Relaxed structures from a DFT study of the reaction SiHCl3* → SiCl3* + H* on Si-terminated NiSi2(111) precovered with 7.8 CO per nm²

They can include metastable forms and reference structures, such as a clean host or a free molecule. Learned potentials proposed many of the starting structures, and made any amorphous part.

A slab (C9Ni36O9Si72), relaxed in rev-vdW-DF2 with the first 54 atoms held:
126
Lattice="11.5344 0 0 -5.7672 9.9891 0 0 0 30" pbc="T T F"
Si 0 2.22 6
Si 3.845 2.22 6
Si 7.69 2.22 6
Si -1.922 5.55 6
Si 1.922 5.55 6
Si 5.767 5.55 6
Si -3.845 8.879 6
Si 0 8.879 6
Si 3.845 8.879 6
Ni 1.922 1.11 6.785
Ni 5.767 1.11 6.785
Ni 9.612 1.11 6.785
Ni 0 4.44 6.785
Ni 3.845 4.44 6.785
Ni 7.69 4.44 6.785
Ni -1.922 7.769 6.785
Ni 1.922 7.769 6.785
Ni 5.767 7.769 6.785
Si 0 0 7.57
Si 3.845 0 7.57
Si 7.69 0 7.57
Si -1.922 3.33 7.57
Si 1.922 3.33 7.57
Si 5.767 3.33 7.57
Si -3.845 6.659 7.57
Si 0 6.659 7.57
Si 3.845 6.659 7.57
Si 1.922 1.11 9.139
Si 5.767 1.11 9.139
Si 9.612 1.11 9.139
Si 0 4.44 9.139
Si 3.845 4.44 9.139
Si 7.69 4.44 9.139
Si -1.922 7.769 9.139
Si 1.922 7.769 9.139
Si 5.767 7.769 9.139
Ni 0 0 9.924
Ni 3.845 0 9.924
Ni 7.69 0 9.924
Ni -1.922 3.33 9.924
Ni 1.922 3.33 9.924
Ni 5.767 3.33 9.924
Ni -3.845 6.659 9.924
Ni 0 6.659 9.924
Ni 3.845 6.659 9.924
Si 0 2.22 10.709
Si 3.845 2.22 10.709
Si 7.69 2.22 10.709
Si -1.922 5.55 10.709
Si 1.922 5.55 10.709
Si 5.767 5.55 10.709
Si -3.845 8.879 10.709
Si 0 8.879 10.709
Si 3.845 8.879 10.709
Si 7.715 0.009 12.261
Si -1.877 3.329 12.272
Si 1.963 3.346 12.28
Si 5.76 3.291 12.277
Si 3.85 6.62 12.28
Si 7.707 6.6 12.28
Si 0.029 6.665 12.274
Si -5.735 9.985 12.267
Si -1.912 9.958 12.267
Ni -3.838 8.821 13.014
Ni 3.861 8.855 12.985
Ni 0.074 2.235 13.079
Ni 3.839 2.153 13.1
Ni 7.717 2.236 13.072
Ni -1.873 5.534 13.093
Ni 5.774 5.488 13.079
Ni 0.046 8.904 13.072
Ni 1.918 5.563 13.167
Si 9.659 1.09 13.709
Si 5.762 7.727 13.768
Si -1.889 7.774 13.789
Si 1.922 1.019 13.883
Si 5.809 1.125 13.86
Si 3.848 4.391 13.876
Si 7.72 4.442 13.864
Si 1.961 7.811 13.885
Si 0.01 4.443 13.961
Si 3.862 8.907 15.327
Si 3.772 2.109 15.432
Si 7.716 2.213 15.412
Si 0.074 2.331 15.444
Si 5.74 5.47 15.425
Si -3.889 8.76 15.357
Si 0 8.924 15.402
Si -1.979 5.522 15.478
Si 1.89 5.7 15.511
Ni 9.761 1.108 15.953
Ni 5.733 7.67 16.062
Ni -1.908 7.772 16.093
Ni 1.892 0.941 16.317
Ni 5.795 1.127 16.266
Ni 3.746 4.385 16.26
Ni 7.688 4.418 16.279
Ni 1.979 7.956 16.354
Ni -0.083 4.484 16.674
Si 5.673 3.318 16.835
Si 5.72 9.86 16.849
Si 7.852 0.195 16.942
Si 9.523 3.181 16.94
Si 1.884 3.285 16.864
Si -0.062 6.775 16.857
Si 3.873 6.77 16.936
Si -1.979 9.848 16.934
Si -3.835 6.723 16.999
C 5.068 0.677 18.095
C 1.92 1.868 18.132
C 6.875 4.036 18.115
C 3.744 5.255 18.109
C 1.181 7.544 18.119
C -0.045 4.662 18.475
C 9.479 2.119 18.599
C 8.463 0.869 18.692
C 5.593 9.469 18.661
O 5.325 0.905 19.224
O 3.622 4.915 19.232
O 1.99 1.59 19.276
O 7.121 4.215 19.254
O 1.396 7.64 19.273
O -1.252 2.277 19.488
O 0.054 4.858 19.603
O 8.296 0.333 19.754
O 5.488 9.24 19.781
